Q: What does rev-vdW-DF2 give for the reaction CF4* → CF3* + F* on Mo(110) (remark: not checked against measurements)?
A: The reaction energy relative to isolated adsorbed species, without coadsorbate interactions is -1.81 eV.

Task: estimate the scalar-relativistic r2SCAN result for a pair of neutral Ca and Ag atoms in vacuum (lowest-energy electronic state found).
Answer: energy spacing of the two most stable electronic configurations identified at an interatomic distance of 1.5 Å 0.01 eV, energy spacing of the two most stable electronic configurations identified at an interatomic distance of 1.6 Å 0.18 eV, energy spacing of the two most stable electronic configurations identified at an interatomic distance of 1.8 Å 0.50 eV and energy spacing of the two most stable electronic configurations identified at an interatomic distance of 2 Å 0.76 eV

Task: estimate the ωB97M-V//r2SCAN+rVV10 result for the reaction O-Ga(NMe2)2* + H2O → O-Ga(NMe2)(OH)* + HNMe2 (co-reactant's ligand exchange; following O-H* + Ga(NMe2)3 → O-Ga(NMe2)2* + HNMe2; the grafted Ga is bonded to one O and one OH of the surface) on amorphous InGaZnO4 with 6.9 OH per nm² (1.16 nm² cell) (remark: r2SCAN+rVV10 missed its lab check on barriers; a higher saddle may lie on the way; a lower path may exist; one patch of a glass that a learned potential made).
Answer: barrier height referenced to the adsorbed state 0.79 eV, relative energy of the transition state (zero = separated reactants) 0.16 eV and ΔE‡_rev (adsorbed products) 0.64 eV

Q: What does r2SCAN-D4/SMD//B3LYP-D4 give for Si–N bond cleavage in the silicon nitride cluster model Si(NH2)3-N(SiH3)2 by HF with acetic acid in aqueous solution (microsolvated by 3 additional H2O, c(preassociated etchant) = 1 mol/L, competing associative path, not the lowest path found) (remark: this method missed its lab check; ωB97M-V's Si-N barriers are far below those from measured etch rates)?
A: The effective activation Gibbs energy at 25 °C (maximum rise above the lowest preceding minimum, reactants included) is 83.2 kJ/mol.

Task: estimate the RPBE ΔSCF on r2SCAN+rVV10 geometries result for a C atom (bonded to 2 H, C and S) of intact adsorbed BuSH on clean Cu(111) surface (coverage 1.14 × 10¹⁴ cm⁻²) (remark: not checked against measurements).
Answer: core-level C 1s binding-energy shift (relative to C bonded to 2 H, C and S in gaseous BuSH, after adding the adsorbate-free surface's work function) -1.28 eV

Q: What does transition-state theory on HSE06-D3(BJ)//r2SCAN+rVV10 with a ωB97M-V cluster correction give for the reaction Br* + H* → HBr(g) (recombinative desorption) at the two atoms of one dimer (Si-Br and Si-H) on otherwise Cl-covered Si(001)-2×1 (2.36 nm² cell) (remark: r2SCAN+rVV10 missed its lab check on barriers; the products lie above the transition state; the saddle may be that of another motion)?
A: The barrier-crossing rate constant at 400 °C expressed as log10(k/s⁻¹) is -5.3, the barrier-crossing rate constant at 600 °C expressed as log10(k/s⁻¹) is -0.9, the barrier-crossing rate constant at 800 °C expressed as log10(k/s⁻¹) is 1.9 and the barrier-crossing rate constant at 1000 °C expressed as log10(k/s⁻¹) is 3.8.

Task: estimate the ωB97M-V//r2SCAN+rVV10 result for benzaldehyde adsorbed on methylated amorphous SiO2 (a model of SiOCH), with 2.8 Si-CH3 and 1.4 OH per nm² (1.45 nm² cell) (remark: not checked against measurements; a lower, reacted state exists; one patch of a glass that a learned potential made; the slab may have a lower form).
Answer: adsorption energy for molecular (undissociated) adsorption, negative if favourable -0.89 eV

Q: What does harmonic transition-state theory on r2SCAN+rVV10//rev-vdW-DF2 give for H loss from cyclo[C(CHCH3)CHCHCHCH]* to the surface, giving cyclo[C(CHCH2)CHCHCHCH]* + H*, on Rh(211) (remark: the same calculation in rev-vdW-DF2 missed its lab check on barriers; the slab's lower magnetic state isn't used)?
A: The log₁₀ of the forward rate constant kf (s⁻¹) at 200 °C is 10.3, the log₁₀ of the forward rate constant kf (s⁻¹) at 300 °C is 10.7, the log₁₀ of the forward rate constant kf (s⁻¹) at 400 °C is 11.0, the log10 of the reverse rate constant in s⁻¹ at 300 °C, per site at unit coverages is 6.1 and the log10 of the probability of reaction per surface impingement from the gas at 300 °C is 0.0.